Computed values

the IrP$_3$O$_9$ (001) surface in P$\bar{1}$, No. 2 (top layer half a layer of Ir, then O) was studied in r2SCAN, where its change in distance of the outermost Ir atoms from the slab midplane on relaxation equals -0.64 Å.